Computed values

crystal & symmetry & system & theory & E$_{vac}$ − E$_{CBM}$ [eV] & experiment \\
\hline
wurtzite AlSb & - & (11$\bar{2}$0) surface plane, 8.8 Å film & TPSS & 3.75 & AlSb (cubic, F-43m): electron affinity = 3.6 eV \\
In3AlP4 & Cm & (010) surface, 8.3 Å film & revPBE & 3.70 & - \\
monoclinic Cd$_3$ZnO$_4$ & C2/m & (010) surface plane, 4.9 Å film & PBE+D3 & 4.84 & - \\
HgZnTe2 & P3m1 & (11-20) surface, 9.0 Å film & HSEsol & 3.97 & - \\